SnV2 [I4/mmm, no. 139]; DFT-LDA; DOS near EF (about ±0.2 eV): 0.696 states/eV per atom; average band velocity magnitude at EF: 3.251 10⁵ m/s
Sn2IrRhBa [P4/nmm, no. 129], neutral Sn-on-Rh antisite, simulation box of 30 atoms; HSE; DOS near EF (about ±0.4 eV): 0.499 states/eV per atom
Sn4ZnRu [I4/mcm, no. 140], neutral Ru-on-Zn antisite, simulation box of 24 atoms; r²SCAN; mean outward displacement of first-shell atoms from the defect site: -0.051 angstrom; maximum change in position of a host atom: 0.220 angstrom
Cu4Pd [C2/m, no. 12], (010) surface, 7.3 Å slab; HSE; workfunction: 4.42 eV
InPd6Sb [P-6m2, no. 187], substitutional Pb on the In site, 1 out of 6; HSE; energy of substitution: 0.83 eV
Mg2GdNi9 [R-3m], neutral Ni vacancy (site 3 of 3), 36-atom cell; GGA-PBEsol (remark: doubtful); net spin magnetization integrated over the cell: 25.15 μ_B
Cr2CaB6 [Immm, no. 71], neutral B vacancy defect (site 2 of 2), vs. pure elements, 27 atoms/cell; BEEF-vdW (remark: doubtful: it includes the strain energy of another functional's geometry); formation enthalpy: 2.70 eV
CsAu2F7 [C2/c]; GGA-PBEsol; calculated lowest direct band-gap energy E_dir: 2.009 eV